Relaxed structures from a DFT study of Ce on Al's site in GaAlAs2 (P-4m2)

They can include metastable forms and reference structures, such as a clean host or a free molecule. Learned potentials proposed many of the starting structures, and made any amorphous part.

A periodic cell (Al11As24CeGa12, charge -1, net moment 2 μB), relaxed in HSE06 with forces of up to 0.19 eV/Å left:
48
Lattice="-4.0142 -8.0284 -5.6691 4.0142 -8.0284 5.6691 -8.0284 4.0142 5.6691" pbc="T T T"
Al -6.132 -6.055 -2.853
Al -1.986 -9.961 -2.795
As -2.063 -12.013 -1.504
As -5.952 -4.057 -1.462
As -5.996 -8.02 -1.387
As -1.979 -8.124 -1.231
As -1.965 -3.877 -1.216
Ga -0.082 -11.994 -0.082
Ga -7.949 -4.068 -0.052
Ga -8.017 -8.019 0.026
Ga -4.01 -8.064 0.093
Ga 0.042 -8.06 0.102
Ga -4.009 -3.97 0.087
Ga 0.055 -3.951 0.109
As -0.48 -14.073 1.079
As -7.672 -2.011 1.197
As 0.006 -10.106 1.441
As -8.01 -6.014 1.442
As -4.006 -6.016 1.447
As 0.026 -6.003 1.417
As -4.043 -10.086 1.471
As -3.962 -1.959 1.481
As 0.044 -1.928 1.471
Ce -10.123 -1.979 2.545
Al -2.005 -10.053 2.837
Al -1.971 -5.99 2.815
Al 2.004 -6.018 2.835
Al -6.043 -10.057 2.865
Al 1.979 -10.096 2.861
Al -6.007 -6.024 2.864
Al -5.945 -1.99 2.881
Al -1.958 -1.991 2.871
As 1.953 -8.056 4.161
As -1.954 -8.003 4.183
As -6.024 -12.053 4.27
As -6.024 -8.043 4.263
As -6.024 -4.018 4.268
As -2.004 -4.011 4.257
As -6.023 0.019 4.279
Ga 3.939 -8.102 5.582
Ga -3.939 -7.992 5.607
Ga 0.01 -8.025 5.677
Ga -4.013 -4.017 5.688
Ga 0.004 -4.025 5.679
As -4.058 -6.036 7.088
As -0.104 -6.027 7.095
As -4.014 -2.007 7.093
Al -2.075 -6.021 8.518

A periodic cell (Al11As24CeGa12, charge -3, net moment 2 μB), relaxed in HSE06:
48
Lattice="-4.0142 -8.0284 -5.6691 4.0142 -8.0284 5.6691 -8.0284 4.0142 5.6691" pbc="T T T"
Ce -2.812 -6.042 -3.23
Al -6.194 -6.099 -2.783
Al -1.961 -10.017 -2.738
As -1.792 -12.009 -1.356
As -1.91 -8.025 -1.361
As -5.937 -4.043 -1.437
As -1.935 -3.997 -1.376
As -5.985 -8.049 -1.323
Ga -3.87 -12.07 -0.02
Ga -7.949 -3.955 0.013
Ga -3.911 -3.943 0.02
Ga 0.003 -0.099 0.018
Ga -3.893 -8.062 0.061
Ga -8.026 -8.026 0.064
Ga 0.033 -7.988 0.072
Ga 0.017 -3.979 0.074
As -1.043 -14.127 0.787
As -3.99 -10.09 1.446
As -0.019 -9.994 1.404
As -8.025 -5.98 1.426
As -3.949 -5.975 1.408
As -8.065 -1.976 1.423
As 0.088 -5.981 1.462
As -4.005 -1.967 1.477
As 0.048 -2.003 1.509
Al 1.935 -10.127 2.808
Al -5.997 -10.037 2.814
Al -1.966 -10.045 2.832
Al -5.969 -5.976 2.773
Al -1.942 -6.007 2.832
Al -6.063 -1.978 2.825
Al 2.049 -5.994 2.945
Al -1.979 -1.994 2.875
As -5.89 -7.984 4.1
As 2.035 -8.128 4.172
As -1.922 -8.024 4.218
As -6.011 -3.994 4.235
As -5.995 -12.015 4.265
As -1.946 -4.016 4.27
As -6.024 0.025 4.267
Ga -3.936 -8.061 5.619
Ga 0.086 -8.007 5.683
Ga -3.992 -4.021 5.668
Ga -7.552 -8.096 5.956
As -4.096 -6.043 7.058
As -0.165 -6.013 7.13
As -4.025 -2.028 7.116
Al -2.141 -5.985 8.523

A periodic cell (Al11As24CeGa12, charge -2, net moment 1 μB), relaxed in HSE06 with forces of up to 0.11 eV/Å left:
48
Lattice="-4.0142 -8.0284 -5.6691 4.0142 -8.0284 5.6691 -8.0284 4.0142 5.6691" pbc="T T T"
Ce -2.661 -6.075 -3.227
Al -6.206 -6.109 -2.778
Al -1.949 -10.058 -2.727
As -5.942 -4.035 -1.455
As -1.951 -3.966 -1.363
As -1.777 -12.03 -1.325
As -1.921 -8.075 -1.329
As -6.002 -8.048 -1.319
Ga -0.1 -0.152 -0.054
Ga -3.876 -12.064 -0.027
Ga -7.95 -3.983 -0.018
Ga -3.93 -3.946 0.028
Ga -3.931 -8.061 0.065
Ga -8.025 -8.03 0.074
Ga 0.035 -7.975 0.071
Ga 0.035 -3.981 0.056
As -0.946 -14.175 0.865
As -4.005 -10.087 1.444
As -0.034 -9.974 1.402
As -8.017 -5.979 1.429
As -3.949 -5.981 1.409
As -7.967 -1.986 1.372
As 0.078 -5.97 1.461
As -3.989 -1.962 1.473
As 0.058 -2.001 1.501
Al 1.924 -10.115 2.789
Al -6.012 -10.027 2.825
Al -1.984 -10.021 2.828
Al -5.967 -5.978 2.781
Al -1.946 -5.999 2.831
Al -6.023 -1.973 2.837
Al 2.042 -5.979 2.934
Al -1.971 -1.983 2.875
As 1.963 -8.112 4.146
As -5.895 -7.981 4.111
As -1.936 -8.009 4.218
As -6.013 -3.992 4.239
As -6.031 -12.01 4.289
As -1.943 -4.01 4.266
As -6.012 0.031 4.265
Ga -3.941 -8.036 5.613
Ga 0.044 -7.998 5.692
Ga -3.993 -4.014 5.658
Ga -7.545 -8.084 5.964
As -4.093 -6.029 7.061
As -0.161 -5.998 7.132
As -4.03 -2.035 7.119
Al -2.139 -5.987 8.525

A periodic cell (Al11As24CeGa12, charge +1), relaxed in DD-RSH-CAM with forces of up to 0.18 eV/Å left:
48
Lattice="-4.0142 -8.0284 -5.6691 4.0142 -8.0284 5.6691 -8.0284 4.0142 5.6691" pbc="T T T"
Ga -3.938 -7.951 -5.559
As -3.677 -6.042 -4.011
Al -5.866 -6.053 -2.875
As -6.003 -4.048 -1.494
As -1.967 -12.128 -1.359
As -6.076 -8.028 -1.437
As -2.181 -8.308 -1.284
As -2.136 -3.729 -1.303
Ga -8.027 -4.101 -0.138
Ga -0.04 -3.878 0.039
Ga 0.073 -12.149 0.111
Ga -4.186 -8.091 0.119
Ga -0.062 -8.138 0.053
Ga -4.141 -3.986 0.079
As -7.845 -2.002 1.113
As -0.031 -5.996 1.336
As -8.072 -6.035 1.377
As -4.055 -6.023 1.439
As -3.962 -1.961 1.425
As -4.059 -10.099 1.487
As 0.021 -10.084 1.484
As 0.02 -1.964 1.501
Al -5.962 -1.984 2.735
Al -6.074 -10.059 2.842
Al -2.018 -10.029 2.843
Al -6.088 -6.028 2.806
Al -2.009 -5.988 2.781
Al 1.989 -6.015 2.808
Al -10.007 -6.162 2.86
Al -1.994 -2.018 2.874
Ce -9.201 -2.019 3.435
As -6.068 -12.071 4.214
As -6.054 -8.028 4.21
As -1.947 -7.982 4.167
As -6.134 -3.99 4.178
As -2.022 -4.028 4.24
As -6.131 0.005 4.172
As 2.078 -7.944 4.288
Ga -3.984 -7.935 5.518
Ga 0.027 -7.99 5.643
Ga -4.071 -3.99 5.62
Ga -4.093 -0.02 5.623
Ga -0.007 -4.044 5.681
As -4.017 -6.006 7.036
As 0.075 -6.034 7.118
As -4.05 -2.006 7.059
Al -1.998 -6.011 8.443
Al -5.974 -5.877 8.502

A periodic cell (Al11As24CeGa12, charge +1, net moment 2 μB), relaxed in DD-RSH-CAM with forces of up to 0.14 eV/Å left:
48
Lattice="-4.0142 -8.0284 -5.6691 4.0142 -8.0284 5.6691 -8.0284 4.0142 5.6691" pbc="T T T"
Al -5.979 -6.025 -2.898
Ce -1.69 -6.072 -2.149
As -6.039 -8.021 -1.47
As -6.024 -4.029 -1.484
As -1.979 -12.141 -1.402
As -2.043 -8.646 -1.069
As -2.022 -3.472 -1.137
Ga -8.025 -4.015 -0.072
Ga -12.007 -3.959 0.043
Ga -4.122 -3.95 0.048
Ga -4.152 -8.093 0.079
As -0.013 -6.013 1.336
As -7.972 -1.979 1.267
As -8.003 -6.021 1.357
As -3.998 -6.017 1.39
As 0.128 -14.063 1.532
As -4.059 -10.105 1.478
As 0.042 -10.118 1.492
As -4.011 -1.949 1.457
As 0.047 -1.937 1.498
Al -6.076 -10.057 2.845
Al -2.011 -10.027 2.83
Al -9.963 -6.178 2.779
Al -6.03 -6.031 2.796
Al -1.986 -6.011 2.789
Al -6.05 -1.975 2.77
Al -1.989 -2.012 2.838
As -6.048 -12.059 4.226
As -6.032 -8.026 4.202
As -1.973 -8.002 4.179
As -6.049 -4.005 4.175
As -1.997 -4.021 4.202
As -6.058 0.021 4.195
As 2.041 -7.948 4.258
Ga -3.99 -7.992 5.572
Ga 0.006 -8.01 5.643
Ga -4.02 -3.992 5.604
Ga -4.034 -0.002 5.612
Ga -7.984 -8.103 5.708
Ga -7.938 -4.132 5.747
Ga -0.007 -4.036 5.654
Ga -7.95 0.125 5.736
As -3.988 -6.001 7.015
As -4.023 -2 7.037
As 0.007 -6.026 7.087
Al -5.947 -5.878 8.441
Al -6.018 -2.013 8.443
Al -2.014 -6.002 8.466

A periodic cell (Al11As24CeGa12, net moment 1 μB), relaxed in DD-RSH-CAM:
48
Lattice="-4.0142 -8.0284 -5.6691 4.0142 -8.0284 5.6691 -8.0284 4.0142 5.6691" pbc="T T T"
Al -6.08 -6.048 -2.884
Ce -1.999 -6.015 -2.759
As -2.05 -12.067 -1.477
As -5.978 -4.053 -1.482
As -6.014 -8.017 -1.421
As -2.01 -8.329 -1.177
As -1.982 -3.698 -1.185
Ga -0.054 -12.023 -0.071
Ga -7.98 -4.053 -0.073
Ga -8.029 -8.02 -0.004
Ga -4.07 -8.082 0.093
Ga 0.052 -8.078 0.078
Ga -4.055 -3.957 0.071
As -0.244 -14.07 1.223
As -7.764 -2.001 1.218
As -8.013 -6.011 1.421
As -4.005 -6.014 1.43
As 0.019 -6.002 1.399
As -4.06 -10.087 1.488
As 0.011 -10.098 1.455
As -3.98 -1.961 1.484
As 0.044 -1.932 1.484
Al -2.011 -10.044 2.832
Al 2.003 -10.003 2.828
Al -10.005 -6.051 2.848
Al -6.013 -6.021 2.833
Al -1.975 -5.991 2.803
Al -5.977 -1.984 2.848
Al -6.061 -10.062 2.864
Al -1.968 -1.995 2.86
As -6.039 -12.068 4.247
As -6.032 -8.032 4.228
As -1.969 -7.998 4.171
As 1.962 -8.008 4.18
As -6.032 -4.013 4.232
As -2.008 -4.011 4.236
As -6.033 0.02 4.247
Ga 3.952 -8.071 5.594
Ga -3.968 -7.993 5.582
Ga -0.007 -8.028 5.663
Ga -4.02 -4.013 5.658
Ga -0.01 -4.021 5.672
Ga -7.963 0.083 5.756
As -4.038 -6.032 7.07
As -0.067 -6.029 7.088
As -4.018 -2.006 7.08
Al -2.052 -6.022 8.492
Al -6.022 -2.004 8.48

A periodic cell (Al11As24CeGa12, charge -1, net moment 2 μB), relaxed in DD-RSH-CAM:
48
Lattice="-4.0142 -8.0284 -5.6691 4.0142 -8.0284 5.6691 -8.0284 4.0142 5.6691" pbc="T T T"
Al -6.118 -6.059 -2.852
Al -1.983 -9.948 -2.794
As -2.071 -12.004 -1.516
As -5.95 -4.06 -1.471
As -5.994 -8.023 -1.392
As -1.972 -8.111 -1.235
As -1.96 -3.885 -1.218
Ga -0.088 -11.991 -0.096
Ga -7.946 -4.069 -0.051
Ga -8.017 -8.019 0.026
Ga -4.007 -8.059 0.091
Ga 0.048 -8.062 0.105
Ga -4.01 -3.975 0.084
Ga 0.06 -3.948 0.114
As -0.472 -14.073 1.074
As -7.68 -2.012 1.208
As 0.002 -10.114 1.446
As -8.008 -6.013 1.448
As 0.032 -6.003 1.423
As -4.045 -10.083 1.474
As -4.006 -6.015 1.454
As -3.965 -1.963 1.486
As 0.046 -1.922 1.479
Ce -10.148 -1.971 2.553
Al -2.009 -10.054 2.839
Al -1.968 -5.987 2.814
Al 2.007 -6.017 2.84
Al -6.044 -10.061 2.866
Al 1.977 -10.106 2.862
Al -6.005 -6.022 2.866
Al -5.949 -1.989 2.886
Al -1.959 -1.992 2.87
As 1.949 -8.062 4.149
As -1.956 -8 4.174
As -6.021 -12.056 4.267
As -6.023 -8.045 4.255
As -6.022 -4.017 4.264
As -2.007 -4.01 4.252
As -6.023 0.023 4.275
Ga 3.936 -8.106 5.572
Ga -3.94 -7.992 5.607
Ga 0.008 -8.027 5.678
Ga -4.013 -4.02 5.69
Ga 0 -4.025 5.681
As -4.059 -6.041 7.096
As -0.097 -6.027 7.104
As -4.015 -2.007 7.099
Al -2.073 -6.02 8.516

A periodic cell (Al11As24CeGa12, charge -3, net moment 2 μB), relaxed in DD-RSH-CAM with forces of up to 0.18 eV/Å left:
48
Lattice="-4.0142 -8.0284 -5.6691 4.0142 -8.0284 5.6691 -8.0284 4.0142 5.6691" pbc="T T T"
Ce -2.806 -6.051 -3.223
Al -6.211 -6.101 -2.787
Al -1.958 -10.014 -2.742
As -1.79 -12.004 -1.365
As -1.897 -8.035 -1.352
As -5.936 -4.049 -1.444
As -1.926 -3.994 -1.373
As -5.979 -8.046 -1.326
Ga -3.868 -12.068 -0.022
Ga -7.945 -3.954 0.016
Ga -3.909 -3.939 0.02
Ga -0.004 -0.099 0.01
Ga -3.889 -8.065 0.066
Ga -8.023 -8.025 0.062
Ga 0.047 -7.99 0.077
Ga 0.025 -3.978 0.08
As -1.059 -14.118 0.779
As -0.023 -10 1.406
As -8.024 -5.98 1.429
As -3.951 -5.973 1.409
As -8.064 -1.975 1.433
As -3.991 -10.094 1.456
As 0.089 -5.983 1.473
As -4.004 -1.968 1.488
As 0.049 -1.997 1.514
Al 1.932 -10.131 2.807
Al -6.002 -10.039 2.814
Al -1.967 -10.046 2.835
Al -5.97 -5.973 2.771
Al -1.945 -6.007 2.831
Al -6.061 -1.977 2.827
Al 2.053 -5.993 2.946
Al -1.977 -1.992 2.878
As -5.889 -7.984 4.091
As 2.03 -8.129 4.162
As -1.919 -8.024 4.215
As -6.003 -3.994 4.231
As -5.993 -12.011 4.267
As -1.944 -4.016 4.265
As -6.023 0.027 4.261
Ga -3.937 -8.064 5.621
Ga 0.087 -8.01 5.686
Ga -3.988 -4.023 5.67
Ga -7.566 -8.09 5.931
As -4.099 -6.047 7.062
As -0.179 -6.01 7.13
As -4.026 -2.027 7.116
Al -2.149 -5.981 8.527

A periodic cell (Al11As24CeGa12, charge -2, net moment 1 μB), relaxed in DD-RSH-CAM with forces of up to 0.26 eV/Å left:
48
Lattice="-4.0142 -8.0284 -5.6691 4.0142 -8.0284 5.6691 -8.0284 4.0142 5.6691" pbc="T T T"
Ce -2.676 -6.112 -3.208
Al -6.209 -6.105 -2.781
Al -1.946 -10.051 -2.731
As -5.942 -4.035 -1.46
As -1.947 -3.977 -1.371
As -1.775 -12.022 -1.335
As -1.903 -8.082 -1.32
As -5.994 -8.043 -1.325
Ga -0.104 -0.145 -0.062
Ga -3.872 -12.064 -0.028
Ga -7.947 -3.981 -0.014
Ga -3.928 -3.943 0.026
Ga -3.925 -8.06 0.067
Ga -8.021 -8.028 0.07
Ga 0.051 -7.978 0.078
Ga 0.038 -3.98 0.058
As -0.965 -14.156 0.849
As -4.006 -10.089 1.45
As -0.038 -9.98 1.41
As -8.016 -5.98 1.433
As -3.95 -5.977 1.411
As -7.979 -1.987 1.389
As 0.081 -5.971 1.47
As -3.987 -1.964 1.484
As 0.06 -1.99 1.504
Al 1.921 -10.122 2.791
Al -6.015 -10.03 2.823
Al -1.989 -10.021 2.832
Al -5.968 -5.976 2.778
Al -1.948 -6 2.83
Al -6.026 -1.972 2.837
Al 2.046 -5.976 2.935
Al -1.968 -1.982 2.878
As 1.958 -8.112 4.135
As -5.893 -7.982 4.101
As -1.934 -8.008 4.217
As -6.006 -3.991 4.231
As -6.027 -12.007 4.288
As -1.942 -4.01 4.261
As -6.011 0.031 4.26
Ga -3.942 -8.041 5.618
Ga 0.046 -8.001 5.696
Ga -3.991 -4.018 5.659
Ga -7.559 -8.075 5.939
As -4.096 -6.032 7.068
As -0.167 -5.997 7.136
As -4.031 -2.035 7.118
Al -2.143 -5.985 8.529

A periodic cell (Al11As24CeGa12, charge +1), relaxed in DD-RSH-CAM with forces of up to 0.16 eV/Å left:
48
Lattice="-4.0142 -8.0284 -5.6691 4.0142 -8.0284 5.6691 -8.0284 4.0142 5.6691" pbc="T T T"
Al -5.973 -6.026 -2.897
Ce -1.736 -6.065 -2.183
As -6.037 -8.016 -1.46
As -6.018 -4.031 -1.482
As -1.985 -12.137 -1.412
As -2.025 -3.489 -1.157
As -2.045 -8.623 -1.091
Ga -8.017 -4.027 -0.068
Ga -4.144 -8.095 0.084
Ga -4.114 -3.945 0.053
As -0.016 -6.013 1.342
As -7.949 -1.991 1.269
As -7.999 -6.026 1.372
As -3.994 -6.013 1.393
As 0.114 -14.064 1.508
As -4.055 -10.104 1.483
As 0.029 -10.113 1.472
As -3.997 -1.949 1.461
As 0.038 -1.932 1.481
Al -2.007 -10.028 2.832
Al -9.977 -6.177 2.774
Al -6.02 -6.034 2.804
Al -1.985 -6.012 2.798
Al -6.03 -1.981 2.779
Al -1.98 -2.008 2.847
Al -6.072 -10.056 2.851
As -6.041 -12.06 4.233
As -6.029 -8.028 4.213
As -1.971 -8.005 4.189
As 2.03 -7.945 4.246
As -6.037 -4.007 4.182
As -1.998 -4.02 4.21
As -6.058 0.019 4.198
Ga -3.989 -7.995 5.584
Ga 0.009 -8.008 5.647
Ga -4.015 -4.001 5.619
Ga -4.034 -0.002 5.62
Ga -8.005 -11.986 5.693
Ga -7.993 -8.1 5.694
Ga -7.949 -4.118 5.733
Ga -0.002 -4.032 5.656
Ga -7.964 0.117 5.73
As -3.989 -6.009 7.034
As -4.017 -2.002 7.042
As 0.012 -6.023 7.09
Al -5.967 -5.872 8.438
Al -6.017 -2.009 8.437
Al -2.007 -6.003 8.47
